| formula | space group | theory | remark | 300 K intrinsic carrier concentration [per cm³] | 600 K intrinsic carrier concentration [per cm³] | 900 K intrinsic carrier concentration [per cm³] |
|---|---|---|---|---|---|---|
| YbGa2 | P63/mmc | r2SCAN + SOC | The undoped crystal's own electrons and holes change the coefficient by 10 μV/K or more up to 10²¹ per cm³ at 300 K, up to 10²¹ at 600 K and up to 10²¹ at 900 K, and the second set's often at heavier doping and lower temperature too. Those values, of which some even have their sign reversed, hang on the overlap, and on giving electrons and holes the same relaxation time. r2SCAN can close a real gap | 1.3e+21 | 2.1e+21 | 2.9e+21 |